Calculated properties

When BeSiAs2 (space group Pna2_1) is calculated with SevenNet-0 (machine-learned potential), the mean atomic volume is 19 A^3/atom.